{"formula": "S in Al43Ga5N48", "xc": "HSE (32% exact exchange)", "formation energy ΔEf from strain-free parent binaries [meV per cation]": 4}
{"formula": "O impurity in Al29Ga14In5N48", "xc": "HSE (32% exact exchange)", "formation energy ΔEf from strain-free parent binaries [meV per cation]": 57}
{"formula": "Sn dopant in Al20Ga26B2N48 under an applied strain of −1.5%", "xc": "HSE (32% exact exchange)", "formation energy ΔEf from strain-free parent binaries [meV per cation]": 111}
{"formula": "C in Al35Ga10In3N48 at −1.5% strain", "xc": "HSE (32% exact exchange)", "formation energy ΔEf from strain-free parent binaries [meV per cation]": 68}
{"formula": "S impurity in Al40Ga8N48", "xc": "HSE (32% exact exchange)", "formation energy ΔEf from strain-free parent binaries [meV per cation]": 6}
{"formula": "Ge impurity in Al34Ga14N48", "xc": "HSE (32% exact exchange)", "formation energy ΔEf from strain-free parent binaries [meV per cation]": 9}
{"formula": "Se dopant in Al48N48 under an applied strain of −1%", "xc": "HSE (32% exact exchange)", "formation energy ΔEf from strain-free parent binaries [meV per cation]": 14}
{"formula": "Sn dopant in Al23Ga25N48 under an applied strain of −1%", "xc": "HSE (32% exact exchange)", "formation energy ΔEf from strain-free parent binaries [meV per cation]": 27}